formula  system  functional  remark  potential energy gain after 19.6 fs [eV]  potential energy gain after 24.7 fs [eV]  potential energy gain after 66.2 fs [eV]  potential energy gain after 154 fs [eV]  potential energy gain after 212.4 fs [eV]  potential energy gain after 293.4 fs [eV]
Si(100)-(2×1) with Br-saturated dimers (1 Br on each dimer Si)  one impact of a neutral 75 eV Ar atom, polar angle 0°, aim 0.1 Å from highest Si, trajectory clearing Br at 2.1 Å above the top by 0.77 Å and Si at the top by 0.10 Å, T_slab = 0 K, depth origin at the host's highest atom, positive downward  r2SCAN molecular dynamics  the total energy wasn't well conserved; one trajectory, not a mean  22.80  6.57  23.09  35.17  38.80  33.12